Ba2SrAs4 (space group Fdd2), (010) surface, ending in BaAs over SrAs2 by r2SCAN+rVV10 → filled surface states above valence top 0.19 eV, tensile surface stress averaged over directions 0.8 N/m
(21-34) Y3IrO6 surface (space group R-3), top layer YO2, then YIrO2 by r2SCAN → filled surface states above valence top 0.24 eV, empty surface states below conduction bottom 2.07 eV, tensile surface stress averaged over directions 0.5 N/m